DFT results

Crystal & Space group & Case & Theory & Remark & Result \\
\hline
bare Ru(0001) & - & surface Ru atom (bonded to 9 Ru, and to O of the adsorbate; 0.1 Å above the adsorbate-free surface's top heavy atom; one of 3 alike) beside the adsorbed product of the step OMe* → O* + CH3* (earlier: OMe is adsorbed alone), coverage 0.99 per nm² & r²SCAN+rVV10 & the product may have lower forms & shortest Ru–Ru bond 2.58 Å; largest bonded Ru–Ru distance 2.86 Å; Ru–O bond length to the adsorbate 1.99 Å \\
ligand-exchange pathway from ZrCl$_{4}$ + Al(CH$_{3}$)$_{3}$ to Zr(CH$_{3}$)Cl$_{3}$ + Al(CH$_{3}$)$_{2}$Cl in the gas phase & - & - & collision-limit rate theory on r²SCAN-D4//ωB97X-D3(BJ) & not checked against measurements; no saddle was found, and the real rate may be far lower; a second search found a slower path, over a saddle & log10 rate constant (upper bound, cm3 molecule-1 s-1, 100 °C, high-P limit) -10.4; log10 rate constant (upper bound, cm3 molecule-1 s-1, 200 °C, high-P limit) -10.0; log10 rate constant (upper bound, cm3 molecule-1 s-1, 300 °C, high-P limit) -9.8; log10 rate constant (upper bound, cm3 molecule-1 s-1, 400 °C, high-P limit) -9.6 \\
wurtzite GaN with Zn on 4.17% of the cation sites and Sn on 4.17% of the cation sites & - & stress-free, one quasi-random Ga44Zn2Sn2N48 cell & HSE06 & not checked against measurements & kt² 1.8 % \\
the gas-phase addition WOCl4 + BCl3 → W(BCl2O)Cl5 & - & - & r²SCAN-D4//ωB97X-D3(BJ) & not checked against measurements & enthalpy of reaction at 298 K -36.2 kJ mol⁻¹ \\
aqueous complexation of [Hf(OH)$_{2}$(H$_{2}$O)$_{6}$]²⁺ by C$_{2}$H$_{5}$NO$_{2}$ yielding [Hf(C$_{2}$H$_{5}$NO$_{2}$)(OH)$_{2}$(H$_{2}$O)$_{3}$]²⁺ + 3 H$_{2}$O & - & ligand, in any protonation state: glycinate & DLPNO-CCSD(T)/CBS//B3LYP-D4 plus ωB97M-V/SMD solvation with no outer waters & not checked against measurements, and ωB97M-V/SMD's mean absolute error on binding constants is 8.1 log units & base-10 logarithm of the equilibrium constant at 25 °C 10.1 \\
gas-phase dissociative electron attachment e⁻ + InMe2(NH2) → InMe(NH2)⁻ + CH3 & - & - & CCSD(T)//ωB97X-D3(BJ) & not checked against measurements; a structure keeps a stray imaginary mode & thermodynamic energy threshold E$_{thr}$ at 0 K 1.19 eV \\
electron-induced dipolar dissociation of gaseous SeI$_{2}$ into I⁻ and SeI⁺ & - & - & r²SCAN-D4//ωB97X-D3(BJ) & not checked against measurements & thermodynamic energy threshold E$_{thr}$ at 0 K 7.19 eV \\
gas-phase electron-impact dissociative ionization BF(NH$_{2}$)$_{2}$ + e⁻ → NH$_{2}$⁺ + BF(NH$_{2}$) + 2e⁻ & - & - & B2GP-PLYP-D3(BJ)//ωB97X-D3(BJ) & not checked against measurements & thermodynamic energy threshold E$_{thr}$ at 0 K 16.58 eV \\
gaseous CF3CF=CH2 & - & name: 2,3,3,3-tetrafluoropropene & B2GP-PLYP-D3(BJ)//ωB97X-D3(BJ) & not checked against measurements; the ion is at best metastable & vertical detachment energy of the anion 0.52 eV \\
the reaction CH2NH2* → CHNH2* + H* on Si-terminated hexagonal MoSi2(10-11) & - & - & RPBE//rev-vdW-DF2 & not checked against measurements; the surface itself rearranges & reaction energy relative to isolated adsorbed species, without coadsorbate interactions 0.22 eV \\
F_i in a-In-Ga-Zn-O (In:Ga:Zn = 3:1:2) & - & mean across sites, E$_{F}$ at CBM, reservoir ½F$_{2}$ & DD-PBE0 & a learned potential made the glass; not checked against measurements & E$_{form}$, charge state -1 -3.34 eV \\
interstitial H in amorphous In-Ga-Zn oxide (In:Ga:Zn = 2:3:1) & - & charge -1, as a hydroxyl whose O is bonded to Ga at 1.94 Å, Zn at 2.04 Å, with the next O 1.83 Å from H & r2SCAN & a learned potential made the glass; this method's wavenumbers just missed their lab check & ω(O-H), harmonic stretch 3411 cm^-1; R_O-H 0.981 Å; Bader net charge on hydrogen 0.62 e \\
alpha-Al$_{2}$O$_{3}$ & R$\bar{3}$c & $\mathrm{H_{i}}$ center, overall spin moment 1 μB when the defect charge is 0, 0 μB when it is -1 & HISS & one charge is never the lowest (negative U); such barriers missed their lab check, and real ones can be far lower & classical activation energy for electron capture at charge 0, from the CC diagram 0.19 eV; Marcus electron-capture barrier, q = 0 0.13 eV; hole capture barrier from Marcus theory (initial charge state -1) 0.77 eV \\
monoclinic HfO2 & P21/c & Si on Hf's site next to a vacancy of O, charge -1, spin 1/2, on the O site with 3 Hf at a mean 2.08 Å, about C1 symmetry, nucleus: Si with 2 O at 1.70 to 1.74 Å and 1 Hf at 2.75 Å, part of the defect and with the most spin & PBEsol on HSE06 geometries & the isotropic part lacks core polarization & ²⁹Si isotropic hyperfine coupling constant -719 MHz; anisotropic part b of the silicon-29 hyperfine interaction (where A∥ = a + 2b) -57.4 MHz \\
perovskite SrTiO3 with 1 Ba for Sr in 4 formula units & - & (110) film clamped to the lattice of SrRuO3, space group Pm, pseudocubic axes a ≤ b & r²SCAN+rVV10 & this method missed its lab check; functionals give different space groups; for one orientation of the dopants; the cell is polar, so this may be a frozen ferroelectric's response; r2SCAN+rVV10 missed a lab check of how strain shifts anatase's soft mode; omits the quantum motion that keeps real SrTiO3 non-polar & soft TO mode frequency for E ∥ a 107 cm^-1; soft-mode wavenumber along b 107 cm^-1; soft-mode frequency along the c axis 63 cm^-1; soft-mode fraction of the ionic dielectric constant along a 0.29; soft-mode dielectric strength normalised to the sum over all polar phonons (E ∥ b) 0.29; proportion of the ionic dielectric response along c arising from the soft phonon 0.97 \\
wurtzite InN & - & $\mathrm{Sn_{In}}$ center, charge state +1, free-carrier scattering neglected, defect concentration 1 × 10²⁰ cm⁻³, directionally averaged & PBEsol (partly with r²SCAN force constants) + T-matrix and Boltzmann transport & the same calculation in r2SCAN missed its lab check on dopants that give free carriers; the defect's scattering is probably a little low; the host's gap nearly or wholly closes in this functional & reduction in lattice thermal conductivity at room temperature 16 %; increase in thermal resistivity at room temperature 1.7 m K/kW \\